Q: What does r2SCANh give for SnAg2BeTe3S in P1, triclinic (remark: doubtful: it includes the strain energy of another functional's geometry)?
A: The energy of mixing from BeAg2SnS4 and BeAg2SnTe4 in the I-4 structure is 18.24 meV/atom.

Q: What does SCAN give for SnAg2BeTe2S2 in C2, monoclinic (remark: doubtful: it includes the strain energy of another functional's geometry)?
A: The energy of mixing from BeAg2SnS4 and BeAg2SnTe4 in the I-4 structure is 33.34 meV/atom.